DFT results

Calculations on KBaScMoO6 (112) (P42/mmc) with r2SCAN meta-GGA yield a surface energy per unit area of 1.11 J m⁻². With HSE06 hybrid DFT, we obtain for Cu2SiSe3 (Cmc21) a computed lowest direct bandgap of 1.77 eV and a computed electronic band gap Eg with SOC included of 1.70 eV.